Computed values

LiPF6 in Fm-3m
functional: r2SCAN0
cell volume per atom: 11.7 Å³/atom

orthorhombic BeGa2S4 in Pnma
functional: r2SCANh
calculated VBM–CBM gap: 3.07 eV

cubic Cs2HgFeF6 in Fm-3m
functional: r2SCAN+U
cell volume per atom: 18.6 Å³/atom

orthorhombic BaTb2O4 in Pnma
functional: r2SCAN+rVV10
bulk modulus K: 128 GPa